DFT results

crystal  case  method  remark  transition-state destabilisation relative to the clean surface, both energies referenced to the gas (positive = less stable) [eV]
Si3H8* dissociation to SiH3SiH2SiH2* + H* on the (111) face of Si-terminated CoSi2 carrying 3.4 acetylacetonate per nm²  1.49 nm² cell, acac: acetylacetonate  optB88-vdW//rev-vdW-DF2  the same calculation in rev-vdW-DF2 missed its lab check on clean surfaces' barriers; the layer has a lower arrangement that the search missed; the clean surface's cell may differ in width; the clean surface's value is doubtful; it binds differently on the clean surface  1.22
MoO2Br2* → MoO2Br* + Br* on Cl-precovered, Si-terminated tetragonal MoSi2(112) (8.1 Cl/nm²)  A = 1.24 nm²  r2SCAN+rVV10//rev-vdW-DF2  the same calculation in rev-vdW-DF2 missed its lab check on clean surfaces' barriers; the layer has a lower arrangement that the search missed; the barrier may be far too high, as the path may not begin at the reactant's lowest pose; the saddle has no imaginary mode on a rigid slab; the surface itself rearranges; the layer rearranges into a higher form than its reference, and a lower one may exist; may include a further rebuilding of the surface; it binds differently on the clean surface  4.07